DFT results

Calculations on tetragonal Sr2ScTaO6 in P4/mmm, tetragonal (uniaxially strained by +1.5% along [001]) with r2SCAN meta-GGA yield a volume of 13.5 Å³/atom.

With BEEF-vdW, we obtain for monoclinic SnPtSSe3 in Pm, monoclinic a lowest optical phonon at the zone centre (negative if imaginary) of 80.83 cm⁻¹.

With DFT (PBEsol), we obtain for tetragonal Mn4Ni5 in I4/mmm, tetragonal (biaxially strained by -3% in the (001) plane) (remark: not the ground state) a magnetic moment of 1.57 μB/atom.

With HSE06+BSE, we obtain for Zn6TiO8 in Fm-3m a refractive index at 589 nm with excitons of 2.211.